First-principles data

Formula & Symmetry & System & Method & Remark & Result \\
\hline
Pb$_4$SnSe$_4$Te(010) surface & Cm, monoclinic & 6.5 Å thin film & hybrid DFT (HSE06) & - & surface energy γ 0.39 J m⁻² \\
hafnium zirconium cobalt silicide (HfZrCoSi$_2$) & C2/m, monoclinic & (010) face, 7.7 Å thin film & DFT-PBEsol & - & mean density of states in a window of roughly ±0.2 eV centred on E$_F$ 0.967 states/eV per atom \\
barium titanium selenide (BaTiSe$_3$) & P3m1, trigonal & - & MS2 & doubtful: it includes the strain energy of another functional's geometry & formation energy from the elements -1.29 eV/atom \\
intermetallic NbPtAu(010) surface & Cmcm, orthorhombic & 14.9 Å thin film & DFT-PBEsol & - & E$_{vac}$ − E$_F$ 5.37 eV \\
EuRh$_{3}$B & R$\bar{3}$m & Eu-site Sc, 1 out of 7 & DFT-PBEsol & - & mean density of states in a window of roughly ±0.4 eV centred on E$_F$ 1.855 states/eV per atom; degree of spin polarisation around E$_F$ 67.55 %; cell spin magnetic moment 36.21 μ_B; maximum atom-resolved spin moment 6.413 μ_B \\
β-Ta$_2$N(10$\bar{1}$1) surface & - & 13.4 Å thin film & vdW-DF-cx & doubtful: it includes the strain energy of another functional's geometry & surface energy γ 3.49 J m⁻² \\
InGa$_5$As$_3$Sb$_3$ & Pmm2, orthorhombic & neutral Sb vacancy (V$_{\mathrm{Sb}}$) (site 3 of 3), calculated in a cell of 24 atoms & B3LYP & doubtful & cell spin magnetic moment 0.250 μ_B; maximum atom-resolved spin moment 0.068 μ_B \\
Sc8RuCu2 & P-1 & neutral Sc vacancy (next to 1 Cu and 1 Ru), 33-atom cell, from the pure elements & DFT-PBEsol & doubtful: a label or description may not fit the structure that was computed & formation enthalpy 1.91 eV \\
BaCaSn & Pnma & (001) surface, 19.1 Å film & DFT (r2SCAN) & - & surface energy γ 0.60 J m⁻² \\
yttrium aluminum oxide (YAlO$_3$) & Pmc2$_1$, orthorhombic & - & DFT-PBEsol & doubtful & electron effective mass 0.88 m_0 \\
Sc$_2$SiS & - & (11$\bar{2}$0) thin film, ~7 Å thick ({110} of the parent cubic lattice), outermost Sc replaced by In & hybrid DFT (HSE06) & - & computed band-gap energy 0.00 eV \\
Ti7NbN8 & R-3m & - & PET-OMat-S (machine-learned potential) & - & c$_{44}$ 170.4 GPa; ν$_{VRH}$ 0.275 \\